We ran r²SCAN+rVV10 on a surface N atom (bonded to 2 H and Hf, and to N of the adsorbate; 1.1 Å above the adsorbate-free surface's top heavy atom) beside reacted NF3 (split into F2N (on N) and F (on Hf)) on amine-functionalized monoclinic HfO2(001) bearing 3.8 bridging NH2 and 3.8 bridging OH groups per square nanometer (coverage = 0.95/nm2) (remark: the surface is metastable, as it has a lower form; other products may be lower) and found that its distance from N to its nearest bonded H neighbour is 1.02 angstrom, its N-H bond length (max) is 1.03 angstrom, its d_N-Hf is 2.54 angstrom and its d(N–N) to the adsorbate is 1.39 angstrom.
We ran r²SCAN+rVV10 on a surface N atom (bonded to 2 H and 2 Si; donating an H bond to Br, donating an H bond to N; 2.1 Å below the adsorbate-free surface's top heavy atom) beside reacted HBr (split into Br (with no bond to the surface) and H (on N)) on amorphous Si2N2O with 1.7 NH2, 3.4 OH and 3.4 NH per nm² (coverage 0.85 per nm²) (remark: one small patch, and a learned potential made the glass; the surface is metastable, as it has a lower form; other products may be lower) and found that its distance from N to its nearest bonded H neighbour is 1.03 angstrom, its N-H bond length (max) is 1.08 angstrom, its d_N-Si is 1.79 angstrom, its H···N distance of the donated hydrogen bond is 2.02 angstrom and its H···Br distance of the donated hydrogen bond is 2.08 angstrom.